Calculated properties

4H-SiC (space group P63mc), Mg on Si's site next to interstitial F, 4H polytype, charge -1, C1 but nearly Cs symmetry, local vibrational mode: the highest of 6 found about its light atoms, mainly a stretch of C-F / r2SCAN meta-GGA (remark: the structure changed as it relaxed; further local modes may be missing) / fraction of the mode's kinetic energy localized on the defect's F atom 0.50 / kinetic energy fraction of the mode localized on a C neighbor at 1.43 Å from the defect F 0.41 / fraction of the mode's kinetic energy localized on the defect's Mg atom 0.02 / vibration angle of the defect's F atom with respect to the c-axis 5 °
zinc-blende indium phosphide (space group F-43m), nearest-neighbor O_P–Mg_In pair, charge 0, C3v symmetry, local vibrational mode: the 4th highest of 4, 2-fold degenerate, in a phonon gap / r2SCAN meta-GGA / fraction of the mode's kinetic energy localized on the defect's Mg atom 0.39 / fraction of the mode's kinetic energy localized on the defect's O atom 0.11 / fraction of the mode's kinetic energy on a P atom 2.60 Å from the defect's Mg atom (largest fraction among 3 such atoms) 0.04 / kinetic energy fraction of the mode localized on the 2nd largest contributor of the 3 P neighbors at 2.60 Å from the defect Mg 0.04 / fraction of the mode's kinetic energy on a P atom 2.60 Å from the defect's Mg atom (3rd largest fraction among 3 such atoms) 0.04 / modal KE fraction (nearby In, higher value of 2) 0.03